## Li2MgBr4 in Cmmm, conduction electrons
r²SCAN + spin-orbit coupling results
Seebeck coefficient S at T = 600 K and doping concentration 1e+18 cm⁻³: -442 μV/K
Seebeck coefficient S at T = 600 K and doping concentration 1e+19 cm⁻³: -249 μV/K
Seebeck coefficient S at T = 600 K and doping concentration 1e+20 cm⁻³: -91 μV/K

## Na2Cu2ZrS4 in C2/m, T = 300 K
r²SCAN results
median phonon group velocity (heat-carrying modes, κ_max direction): 2.2 km/s
median relaxation time τ of the heat carriers in the direction of maximum thermal conductivity: 3.2 ps

## LiH2PO4 in Pna2_1
HSE results
electronic part of the relative permittivity (εel): 2.20
index of refraction: 1.48
Δn: 0.016
sub-bandgap reflectance: 0.038
electronic part of the polarisability (αel): 5.55 Å³ per formula unit

## ordered In0.5Al0.5As in R3m
HSE06 + spin-orbit coupling results
S_undoped(900 K): -470 μV/K

## wurtzite-derived Mg2SbN3 in Cmc21, electrons
r²SCAN + spin-orbit coupling results
maximum PF/τ at 300 K: 2.0 ×10¹⁰ W/(m K² s)
maximum PF/τ at 600 K: 5.4 ×10¹⁰ W/(m K² s)
maximum PF/τ at 900 K: 9.6 ×10¹⁰ W/(m K² s)

## LiSiBO4 in I-4, holes
HSE06 + spin-orbit coupling results
Seebeck coefficient S at T = 900 K and doping concentration 1e+18 cm⁻³: 887 μV/K
Seebeck coefficient S at T = 900 K and doping concentration 1e+19 cm⁻³: 689 μV/K
Seebeck coefficient S at T = 900 K and doping concentration 1e+20 cm⁻³: 491 μV/K
Seebeck coefficient S at T = 900 K and doping concentration 1e+21 cm⁻³: 293 μV/K

## Mg6NiMnO8 in P4/mmm, T = 600 K
r²SCAN+U results
median free path ℓ of the phonons that carry heat: 64 nm
median velocity of the phonons responsible for heat conduction: 5.1 km/s
median heat-carrier lifetime: 14 ps

## Cu3VTe3S in R3m
r²SCAN results
remark: signs depend on the cell's orientation
piezoelectric modulus d15: 5.7 pC/N
piezoelectric modulus d22: 1.3 pC/N
piezoelectric modulus d31: 1.6 pC/N
piezoelectric modulus d33: -4.6 pC/N

## Sc4C2SbSe in P-6m2
PBEsol + spin-orbit coupling results
resistivity ρa at T = 300 K: 41 μΩ cm
electrical resistivity along the c axis at 300 K: 460 μΩ cm

## Sr2AuN in Cmcm
r²SCAN results
remark: without LO-TO splitting
highest-frequency Γ mode without LO–TO splitting: 409 1/cm

## Sr3GeO5 in P4/ncc, T = 600 K
r²SCAN results
percentage ratio of third-order to harmonic forces under classical thermal sampling: 23
four-phonon percentage of the total scattering rate of heat-carrying phonons: 23
percentage contribution of tunneling to thermal conductivity: 48

## MgIn6WO12 in P-1
r²SCAN+U results
root mean square displacement (RMSD) of W along the crystallographic a axis at 298 K: 0.061 angstrom
square root of the b-axis mean-square displacement of W at 298 K: 0.059 angstrom
r.m.s. amplitude of thermal vibration of W along the c-axis at T = 298 K: 0.056 angstrom
root mean square displacement (RMSD) of O along the crystallographic a axis at 298 K: 0.078 angstrom
square root of the b-axis mean-square displacement of O at 298 K: 0.077 angstrom
r.m.s. amplitude of thermal vibration of O along the c-axis at T = 298 K: 0.077 angstrom

## Er(OH)2Cl in P2_1/m
r²SCAN+rVV10 and r²SCAN results
electron Fröhlich coupling constant: 3.37
electron-polaron binding energy Eb: 169 meV
electron polaron effective mass: 2.1 m_e
hole Fröhlich coupling constant: 4.42
hole polaron stabilization energy: 226 meV
mean LO phonon frequency ωLO: 48 meV

## CsBrF6 in R-3, p-type carriers
r²SCAN + spin-orbit coupling results
remark: The holes are so heavy that they may hop rather than move in bands, which the calculation assumes
Seebeck coefficient S at T = 900 K and doping concentration 1e+18 cm⁻³: 838 μV/K
Seebeck coefficient S at T = 900 K and doping concentration 1e+19 cm⁻³: 639 μV/K
Seebeck coefficient S at T = 900 K and doping concentration 1e+20 cm⁻³: 440 μV/K
Seebeck coefficient S at T = 900 K and doping concentration 1e+21 cm⁻³: 238 μV/K

## NbO2 in C2/m, p-type carriers
HSE06 + spin-orbit coupling results
Seebeck coefficient S at T = 900 K and doping concentration 1e+18 cm⁻³: -130 μV/K
Seebeck coefficient S at T = 900 K and doping concentration 1e+19 cm⁻³: -118 μV/K
Seebeck coefficient S at T = 900 K and doping concentration 1e+20 cm⁻³: 15 μV/K
Seebeck coefficient S at T = 900 K and doping concentration 1e+21 cm⁻³: 169 μV/K

## Ba2Si in Pnma
r²SCAN results
average Ba vibrational frequency ωav: 68 1/cm
average Si vibrational frequency ωav: 170 1/cm

## CsGeTaS5 in P-1
HSE06 + spin-orbit coupling results
intrinsic carrier conc. (T = 900 K): 7.9e+15 cm⁻³

## K2CuTaSe4 in Fddd
r²SCAN and r²SCAN+rVV10 results
static k value: 7.7

## SrZr4N6 in Cmcm
r²SCAN results
average Sr vibrational frequency ωav: 155 1/cm
average Zr vibrational frequency ωav: 208 1/cm
average N vibrational frequency ωav: 475 1/cm

## LiScGeO4 in Pnma
r²SCAN results
highest phonon frequency ω_max: 868 1/cm
highest long-wavelength LO phonon frequency ωLO: 868 1/cm
DOS-weighted average phonon frequency ωav: 384 1/cm
Debye temperature θD from the average phonon frequency: 737 K
widest gap in the phonon density of states: 54 1/cm
energy of zero-point lattice vibrations: 71.4 meV per atom

## Ga2Te2S in Imm2, conduction electrons
HSE06 + spin-orbit coupling results
maximum PF/τ at 300 K: 18 ×10¹⁰ W/(m K² s)
maximum PF/τ at 600 K: 57 ×10¹⁰ W/(m K² s)
maximum PF/τ at 900 K: 100 ×10¹⁰ W/(m K² s)

## CaBe2Ge2-type LaIr2Si2
r²SCAN results
ħω_ph at 50% of cumulative ρ(77 K): 9.7 meV

## NbV3O8 in Cm
r²SCAN+U and HSE06 results
remark: signs depend on the cell's orientation
piezoelectric modulus d31: -1.7 pC/N
piezoelectric modulus d32: -0.3 pC/N
piezoelectric modulus d33: 2.1 pC/N
piezoelectric modulus d35: -0.6 pC/N

## Li2ZrTeO6 in R3, p-type carriers
r²SCAN + spin-orbit coupling results
Seebeck coefficient S at T = 300 K and doping concentration 1e+18 cm⁻³: 777 μV/K
Seebeck coefficient S at T = 300 K and doping concentration 1e+19 cm⁻³: 578 μV/K
Seebeck coefficient S at T = 300 K and doping concentration 1e+20 cm⁻³: 380 μV/K
Seebeck coefficient S at T = 300 K and doping concentration 1e+21 cm⁻³: 188 μV/K